Within r2SCAN+rVV10, NaCl-type ZnO with Al on 4.17% of cation sites, compensated by 2.08% cation-site vacancies (relaxed lattice parameters and positions (zero stress), one Zn45Al2O48 SQS, no configurational averaging) is found to have an effective coordination number of Zn of 5.9, an average first-shell bond length of Zn of 2.121 Å, an effective coordination number of Al of 5.9, an average first-shell bond length of Al of 1.941 Å, an effective coordination number of O of 5.7 and an average first-shell bond length of O of 2.110 Å. ZnO:Na,Sc (8.33 and 8.33 cat%, respectively), layered hexagonal structure with the layers fixed flat (relaxed lattice parameters and positions (zero stress), one Zn40Na4Sc4O48 SQS, no configurational averaging) was studied in r2SCAN+rVV10, where its effective coordination number of Zn equals 4.4, its average first-shell bond length of Zn equals 2.028 Å, its effective coordination number of Na equals 4.8, its average first-shell bond length of Na equals 2.218 Å, its effective coordination number of Sc equals 4.8 and its average first-shell bond length of Sc equals 2.043 Å. Within r2SCAN+rVV10, NaCl-type Zn0.67Mg0.33O with La on 12.5% of cation sites, compensated by 6.25% cation-site vacancies (relaxed lattice parameters and positions (zero stress), one Zn23Mg16La6O48 SQS, no configurational averaging) is found to have an effective coordination number of Zn of 4.9, an average first-shell bond length of Zn of 2.085 Å, an effective coordination number of Mg of 5.6, an average first-shell bond length of Mg of 2.112 Å, an effective coordination number of La of 5.4 and an average first-shell bond length of La of 2.357 Å. Within r2SCAN+rVV10, zinc blende Zn0.67Mg0.33O doped with 4.17% Sr on the cation sites (relaxed lattice parameters and positions (zero stress), one Zn30Mg16Sr2O48 SQS, no configurational averaging) is found to have an effective coordination number of Zn of 4.0, an average first-shell bond length of Zn of 1.975 Å, an effective coordination number of Mg of 4.0, an average first-shell bond length of Mg of 1.962 Å, an effective coordination number of Sr of 4.0 and an average first-shell bond length of Sr of 2.316 Å.